{"formula": "Ni-Cu compound Ni₄Cu₅", "sg": "I4/mmm", "xc": "r2SCAN+rVV10", "bulk modulus B [GPa]": 193}
{"formula": "Cu7V6O19", "sg": "P-1", "xc": "r2SCAN+U+rVV10", "bulk modulus B [GPa]": 139}
{"formula": "zinc tin selenide Zn₂SnSe₄", "sg": "I4̄2m", "xc": "r2SCAN meta-GGA", "bulk modulus B [GPa]": 37}
{"formula": "ThSc2Fe9", "sg": "R-3m", "xc": "r2SCAN meta-GGA", "bulk modulus B [GPa]": 128}
{"formula": "copper mercury indium selenide CuHg₂InSe₄", "sg": "I4̄2m", "xc": "r2SCAN meta-GGA", "bulk modulus B [GPa]": 55}
{"formula": "Ca2ZnSi2O7", "sg": "P-421m", "xc": "r2SCAN meta-GGA", "bulk modulus B [GPa]": 100}
{"formula": "mercury nickel oxide HgNi₃O₆", "sg": "C2/m", "xc": "r2SCAN meta-GGA", "bulk modulus B [GPa]": 85}
{"formula": "Rb₂Ga₂B₂P₄O₁₆(OH)₂", "sg": "P1̄", "xc": "r2SCAN meta-GGA", "bulk modulus B [GPa]": 77}
{"formula": "cesium iron sulfide CsFe₂S₃", "sg": "Cmcm", "xc": "r2SCAN meta-GGA", "bulk modulus B [GPa]": 17}
{"formula": "tantalum aluminum germanide TaAlGe", "sg": "Fdd2", "xc": "r2SCAN meta-GGA", "bulk modulus B [GPa]": 159}
{"formula": "Ca4MgFe8O17", "sg": "P1", "xc": "r2SCAN+U+rVV10", "bulk modulus B [GPa]": 157}
{"formula": "Na₅UO₂(HSO₄)(SO₄)₃·H₂O", "sg": "P1̄", "xc": "r2SCAN+rVV10", "bulk modulus B [GPa]": 41}
{"formula": "magnesium titanium tantalum oxide Mg₄Ti₅TaO₁₆", "sg": "P1", "xc": "r2SCAN meta-GGA", "bulk modulus B [GPa]": 135}
{"formula": "magnesium titanium nitride Mg₄TiN₄", "sg": "P1̄", "xc": "r2SCAN+rVV10", "bulk modulus B [GPa]": 134}
{"formula": "Sr2MnGaO5", "sg": "Ima2", "xc": "r2SCAN meta-GGA", "bulk modulus B [GPa]": 127}
{"formula": "Nb4VO12", "sg": "P1", "xc": "r2SCAN+U", "bulk modulus B [GPa]": 90}
{"formula": "Na2ZrI6", "sg": "R-3", "xc": "r2SCAN+rVV10", "bulk modulus B [GPa]": 13}
{"formula": "strontium zinc antimonide Sr₃Zn₂Sb₄", "sg": "C2/m", "xc": "r2SCAN+rVV10", "bulk modulus B [GPa]": 42}
{"formula": "Mg-Ru-Ir compound Mg₃₆RuIr₁₇", "sg": "P4/mmm", "xc": "r2SCAN meta-GGA", "bulk modulus B [GPa]": 85}
{"formula": "Mg3Al2Si3O12", "sg": "Ia-3d", "xc": "r2SCAN meta-GGA", "bulk modulus B [GPa]": 175, "observed": "bulk modulus = 175 GPa (garnet, adiabatic)"}
{"formula": "Rb-Pd-Cd compound RbPdCd₃", "sg": "R3̄m", "xc": "r2SCAN+rVV10", "bulk modulus B [GPa]": 40}
{"formula": "Mn2FePb3", "sg": "Cmmm", "xc": "r2SCAN meta-GGA", "bulk modulus B [GPa]": 55}
{"formula": "Li4Ti11O24", "sg": "P1", "xc": "r2SCAN meta-GGA", "bulk modulus B [GPa]": 137}
{"formula": "hafnium cobalt germanide HfCoGe₂", "sg": "Pbam", "xc": "DFT (PBEsol)", "bulk modulus B [GPa]": 167}
{"formula": "sodium copper chloride Na₃CuCl₄", "sg": "Pmn2₁", "xc": "r2SCAN meta-GGA", "bulk modulus B [GPa]": 23}
{"formula": "Lu-Ni-Ga compound LuNiGa", "sg": "Pnma", "xc": "r2SCAN meta-GGA", "bulk modulus B [GPa]": 110}
{"formula": "Hf-Mn-Ga-Sn compound HfMn₆Ga₂Sn₄", "sg": "P6/mmm", "xc": "r2SCAN meta-GGA", "bulk modulus B [GPa]": 82}
{"formula": "HfSiO4", "sg": "F-43m", "xc": "r2SCAN meta-GGA", "bulk modulus B [GPa]": 115}
{"formula": "Y₃SbO₇", "sg": "Cmcm", "xc": "r2SCAN meta-GGA", "bulk modulus B [GPa]": 170}
{"formula": "Sr-La-Pt compound SrLa₄Pt₄", "sg": "I4/m", "xc": "r2SCAN meta-GGA", "bulk modulus B [GPa]": 51}
{"formula": "ordered Ge₀.₅Si₀.₅O₂", "sg": "P3₁21", "xc": "r2SCAN+rVV10", "bulk modulus B [GPa]": 46}
{"formula": "ScVSi", "sg": "Immm", "xc": "r2SCAN+rVV10", "bulk modulus B [GPa]": 100}